Calculated properties

1. cubic ZrC (Fm-3m, #225), one O atom captured by the Zr monovacancy, O with 5 Zr in its coordination shell, host C pushed out of the lattice sites: r²SCAN (remark: not checked against measurements; the lone vacancy reconstructs, with host C displaced off the lattice sites) vacancy trapping energy of interstitial oxygen neglecting zero-point energy (positive when trapping is favorable) 4.42 eV, ZPE-corrected binding energy of interstitial oxygen to the vacancy (positive for attraction) 4.41 eV
2. trigonal V₂N (P-31m, #162), one O atom captured by the N monovacancy, lowest in energy of the symmetry-distinct N sites, O–V coordination number 6: RPBE on rescaled r2SCAN geometries (remark: not checked against measurements; includes the vacancy's move to another kind of site) vacancy trapping energy of interstitial oxygen neglecting zero-point energy (positive when trapping is favorable) 1.93 eV, vacancy trap binding energy for the oxygen interstitial (attraction positive, r2SCAN ZPVE included) 1.93 eV
3. NbSi2 (P6222), O trapped at a vacancy of Si, O next to 1 Si: r²SCAN (remark: not checked against measurements) vacancy trapping energy of interstitial oxygen neglecting zero-point energy (positive when trapping is favorable) 1.64 eV, ZPE-corrected binding energy of interstitial oxygen to the vacancy (positive for attraction) 1.65 eV
4. hexagonal NbB₂ (P6/mmm, #191), one O atom captured by the Nb monovacancy, O coordinated by 2 B: r²SCAN (remark: not checked against measurements; the real crystal is probably full of vacancies, unlike this ideal one) vacancy trapping energy of interstitial oxygen neglecting zero-point energy (positive when trapping is favorable) 1.24 eV, ZPE-corrected binding energy of interstitial oxygen to the vacancy (positive for attraction) 1.26 eV
5. tetragonal Ti₂CN (I4₁/amd, #141), one O atom captured by the C monovacancy, O-Ti coordination number 6, one N leaves its site to form the antisite N_C: PBEsol on rescaled r2SCAN geometries (remark: not checked against measurements; the lowest interstitial has a host atom off its site, which may take a high barrier to reach; in the undisturbed crystal it would dissolve less, bind to vacancies much more strongly and perhaps move faster; the lone vacancy reconstructs, with one N atom moved from its own site to a site of C) vacancy trapping energy of interstitial oxygen neglecting zero-point energy (positive when trapping is favorable) 4.98 eV, vacancy trap binding energy for the oxygen interstitial (attraction positive, r2SCAN ZPVE included) 4.98 eV
6. hexagonal VSi₂ (P6₂22, #180), one O atom captured by the Si monovacancy, O coordination: 1 Si + 2 V: PBEsol on rescaled r2SCAN geometries (remark: not checked against measurements) vacancy trapping energy of interstitial oxygen neglecting zero-point energy (positive when trapping is favorable) 1.97 eV, vacancy trap binding energy for the oxygen interstitial (attraction positive, r2SCAN ZPVE included) 1.99 eV